First-principles data

DFT (r2SCAN) run on Pt3Ag2 [R-3m], oxygen interstitial finished: single-atom oxygen binding energy in the host = -0.85 eV, volume change on inserting one O atom = 15.2 Å3, ΔM_tot of the cell on adding one O atom = 0.00 Bohr magnetons
DFT (r2SCAN) run on NbSi [Cmcm], isolated Cr solute atom finished: Cr solution enthalpy = 0.23 eV, heat of solution of chromium at its solubility limit = 0.48 eV, relaxation volume of the Cr solute = -2.2 Å3
r2SCAN+rVV10 run on CaAg6Sn2 [R-3m] finished: net magnetization = 0.0 μB/atom
DFT (r2SCAN) run on chalcopyrite BeGeAs2, temperature: 300, doping: 20 finished: complexity factor (n-type, 10²⁰ carriers/cm³, 300 K) = 1.8, best-to-worst-axis S²σ ratio at room temperature, at the electron concentration that maximises the best-axis S²σ = 2.1, complexity factor N_v*K* at a hole doping level of 10²⁰ cm⁻³ and T = 300 K = 2.6, peak σS² along the most favourable axis relative to σS² along the least favourable axis at equal p-type doping (300 K) = 1.1
DFT (r2SCAN) run on BaMg8Al4 [I4/mmm], neon interstitial finished: single-atom neon binding energy in the host = -1.98 eV, volume change on inserting one Ne atom = 17.6 Å3, ΔM_tot of the cell on adding one Ne atom = 0.00 Bohr magnetons
r2SCAN+rVV10 run on Ca3InSn3 [C2/m] finished: volume = 29 A^3/atom
r2SCAN+U run on BaNi3V2O8(OH)2 [R-3m] finished: crystal density = 4.60 g/cm³, energy above the lowest-energy combination of other phases = -14 meV per atom
DFT (r2SCAN) run on Ba2Ni2Zn [R-3m] (remark: the magnetic order is undecided) finished: net magnetization = 0.2 μB/atom
r2SCAN+rVV10 run on In8As7P [F-43m], lithium interstitial finished: single-atom lithium binding energy in the host = 0.14 eV, intercalation voltage for one added Li atom = 0.14 V, volume change on inserting one Li atom = 16.4 Å3, ΔM_tot of the cell on adding one Li atom = 0.00 Bohr magnetons
hybrid DFT (HSE06) run on Lu2Mo4O15 [P21/c] finished: net magnetization = 0.0 μB/atom
r2SCAN+U run on GaZr7Mo8O32 [C2] finished: shear modulus = 111 GPa, elastic modulus = 290 GPa
DFT (r2SCAN) run on TmTaO4 [P2/c] finished: volume = 12 A^3/atom
DFT (r2SCAN) run on Ag8Cu8Hg7CoGe8S32 [I-4] finished: crystal density = 5.44 g/cm³, energy above the lowest-energy combination of other phases = 12 meV per atom, atomisation energy per atom = 3.27 eV per atom, electronic DOS g(E_F) = 0.00 per eV per atom
DFT (r2SCAN) run on YTa(PO4)2(SO4) [Cc] finished: crystal density = 3.52 g/cm³, energy above the lowest-energy combination of other phases = 36 meV per atom, atomisation energy per atom = 5.88 eV per atom
DFT (r2SCAN) run on La2NiPt [Amm2] finished: crystal density = 9.13 g/cm³, energy above the lowest-energy combination of other phases = 8 meV per atom, atomisation energy per atom = 5.31 eV per atom, electronic DOS g(E_F) = 0.76 per eV per atom
DFT (PBEsol) run on Hf5Al2C3 [R-3m], isolated N solute atom finished: ΔH_sol(N on C site) = -3.89 eV, enthalpy of solution of N substituting for C at the solubility limit = -0.15 eV, misfit volume of substitutional nitrogen on the carbon sublattice = -2.6 Å3